Y2Pt3Cu [P63/mmc], (10-10) surface, 14.1 Å film
functional: DFT-r2SCAN
work function: 3.44 eV

Hf5RhSb2 [I4/mcm], (100) surface, 10.9 Å film
functional: DFT-HSE06
work function: 4.22 eV

PtCuAl4 [C2/m], (100) surface, 13.4 Å film
functional: DFT-HSE06
work function: 4.26 eV

hexagonal Ca6PdBi2 intermetallic [P-62m, hexagonal], (10-10) slab, film 21.7 angstroms in thickness
functional: r2SCAN+SOC
work function: 2.83 eV

Ni3Cu2 [R-3m], (10-11) surface, 8.5 Å film
functional: DFT-PBEsol
work function: 4.81 eV

Mn2Zn5 intermetallic, (001) slab, thickness ≈ 10 Å, indexed as {11-23} in the underlying hexagonal cell, Ni substituted for the outermost Mn
functional: DFT-HSE06
remark: doubtful
work function: 4.13 eV

pyrite-type PtO2, (001) slab, film 4.9 angstroms in thickness
functional: DFT-r2SCAN
work function: 6.70 eV

AgAl8 [I4/mmm], (100) surface, 12.8 Å film
functional: DFT-PBEsol
work function: 4.19 eV

tetragonal VNi2Zn intermetallic [P4/mmm, tetragonal], (110) slab, film 7.2 angstroms in thickness
functional: DFT-HSE06
work function: 4.44 eV

tetragonal Mn5ZnGa2 intermetallic [I4/mmm, tetragonal], (100) slab, film 5.6 angstroms in thickness
functional: DFT-HSE06
remark: doubtful
work function: 4.28 eV

rhombohedral FeCo2Ni2 intermetallic [R-3m, rhombohedral], (0001) slab, film 10.1 angstroms in thickness
functional: DFT-PBEsol
work function: 5.26 eV

hexagonal Pd3Ni intermetallic [P63/mmc, hexagonal], (0001) slab, film 8.8 angstroms in thickness
functional: SCAN+rVV10
work function: 5.03 eV

tetragonal ordered Sr2.5Ca0.5Zn2 [P4/mmm, tetragonal], (101) slab, film 11.3 angstroms in thickness
functional: BEEF-vdW
work function: 3.11 eV

niobium molybdenum selenide NbMoSe4, neutral Mo vacancy in a sheet, supercell of 36 atoms
functional: DFT-HSE06
work function: 5.68 eV

orthorhombic Cu2ZnAl2 intermetallic [Pmmn, orthorhombic], (100) slab, film 4.1 angstroms in thickness
functional: DFT-PBEsol
work function: 4.49 eV

ZrNbAlC [P-6m2], (11-20) surface, 6.3 Å film
functional: SOGGA
work function: 3.14 eV